Calculated properties

Compound	Functional	Average volume per atom [Å3/atom]
D019 Co₃Nb	r2SCAN meta-GGA	12.1